Calculated properties

When the etch step *IrF + *F → IrF2(g) (the Ir is an adatom, and takes F from the terrace) on Ir(111) with its terrace covered by 3.9 F per nm² (surface unit cell of 1.02 nm²) is calculated with r2SCAN+rVV10 (remark: a structure isn't fully relaxed), the Ir-F separation at the saddle point (bond formed in the reaction) is 2.14 Å and the lower bound for the TS imaginary mode (magnitude) is 39 cm-1.